Calculated properties

According to r²SCAN+rVV10, an inhibitor layer of (3-aminopropyl)triethoxysilane (bound by APTES → SiC7H18NO2* + C2H5O*) on pristine W(110) (1.48 nm² cell, 0.7 molecules per nm²) has a fractional surface coverage by the molecules' van der Waals spheres of 0.54, a maximum pinhole diameter of 4.8 Å and a mean z_top of the molecules above the surface of 4.6 Å.